Calculated properties

| Formula | Symmetry | Theory | Remark | Result | experimental value |
|---|---|---|---|---|---|
| Zn2NF | P212121 | r2SCAN+rVV10 | - | calculated E_gap 1.69 eV | Zn2NF (phase not stated): band gap 2.8 eV |
| BaHoFe2O5 | P4/mmm | DFT (r2SCAN) | 4f moments left out | magnetization M 0.00 μB/atom | - |